Computed values

Crystal; Space group; Method; Remark; Mean distance from the Rh site to its 12 nearest neighbours [Å]
Zr3Rh6Fe2Co; C2/m; PBEsol; not the ground state; 2.735
monoclinic RhAl2; C2/m, monoclinic; r²SCAN; -; 2.754